First-principles data

* Cs₃MgGa₈ (space group I-4m2): DFT-PBEsol ρ 5.08 g cm⁻³, DOS at the Fermi level 0.37 per eV per atom
* Ca₂AsI (space group R-3m): rev-vdW-DF2 ρ 3.86 g cm⁻³, energy relative to competing phases -35 meV/atom
* La₂TeI₂ (space group P-3m1): r²SCAN+rVV10 ρ 5.66 g cm⁻³, energy relative to competing phases -3 meV/atom, cohesive energy of the solid 4.51 eV/atom, DOS at the Fermi level 0.54 per eV per atom
* LiZn2Ga (space group Fm-3m): DFT-PBE ρ 5.64 g cm⁻³, energy relative to competing phases 34 meV/atom, cohesive energy of the solid 1.76 eV/atom, DOS at the Fermi level 0.24 per eV per atom